Formula, Space group, Functional, Result
Sc₂Y₂Si₂C, "I4/mmm, #139", r2SCAN, bulk modulus 93 GPa
Pd₅Zr₄Sc, "P4/mmm, #123", r2SCAN, spectral extent of optical hyperbolicity 0.00 eV; mean interband ε″ (800–2500 nm) 32
Al₈CuZr₂, "P4/mmm, #123", r2SCAN, spectral extent of optical hyperbolicity 0.00 eV; mean interband ε″ (800–2500 nm) 46
MgSb2O6, P42/mnm, r2SCAN, bulk modulus 187 GPa
Np₂UO₆, "Immm, #71", r2SCAN+U, absolute difference between majority- and minority-spin VBM energies 2.46 eV; absolute difference between majority- and minority-spin CBM energies 0.95 eV
Mn₂O₃F, "Amm2, #38", r2SCAN+U, ΔHf -2.08 eV/atom
NiCo₃La₂As₄, "P4̄m2, #115", r2SCAN, logarithmic volume derivative of the magnetic moment 1.40; incompressibility K 126 GPa
VBa₂O₄, "P2₁/c, #14", r2SCAN+U shifted to the HSE06 gap, RI (long-wavelength limit) 1.92; electronic part of the relative permittivity (εel) 3.69; refractive index at a wavelength of 589 nm 1.97; optical birefringence (λ → ∞) 0.043; birefringence value (Δn) at λ = 589 nm 0.044; direct absorption onset at α = 1 μm⁻¹ 2.74 eV
TlCoMnCl6, P1, r2SCAN+U+rVV10, effective DOS Nv (T = 300 K) 5e+19 cm⁻³; valence-band separation Ev1 − Ev2 within the VBM spin channel 0.30 eV; energy offset to the valence-band maximum of the other spin channel 0.01 eV
C16H15NO8, P-1, r2SCAN+rVV10, C 2p PDOS per atom integrated over occupied states 2.5; centroid of the occupied C 2p PDOS (E_VBM = 0) -5.25 eV; H 1s PDOS per atom integrated over occupied states 0.6; centroid of the occupied H 1s PDOS (E_VBM = 0) -6.19 eV; O 2p PDOS per atom integrated over occupied states 4.6; centroid of the occupied O 2p PDOS (E_VBM = 0) -4.37 eV
AuV₃N, "Cmmm, #65", r2SCAN, main component Vzz of the EFG tensor at N -0.25 ×10²¹ V/m²; (Vxx − Vyy)/Vzz at the N site 0.45; magnitude of the N quadrupole coupling constant 0.126 MHz; highest pure quadrupole resonance frequency of nitrogen 0.108 MHz
LaIr2In7, I4/mmm, r2SCAN, volume-specific absorption cross-section σ_abs/V of a small sphere in H₂O (400–700 nm) 20 μm²/μm³; volume-specific absorption cross-section σ_abs/V of a small sphere in H₂O (700–1350 nm) 5.6 μm²/μm³
strontium hydride fluoride (SrHF), "Pnma, #62", r2SCAN, electron effective mass along [100] 0.77 m0; electron effective mass along [001] 1.3 m0; me* along b 1.4 m0
RuSc₂Ge, "P4/mmm, #123", HSE06, theoretical band-gap energy 0.00 eV
haradaite (VSrSi₂O₇), -, r2SCAN+U, TN 0.60 K; molecular-field ordering temperature 6.3 K; Weiss constant θ -6.2 K
YbRb₅O₄, "Pmmn, #59", r2SCAN, energy above hull (E_hull) 6 meV atom⁻¹; cohesive energy (E_coh) 3.43 eV/atom; mass density 4.48 g/cm3; ΔEf with SOC -1.728 eV/atom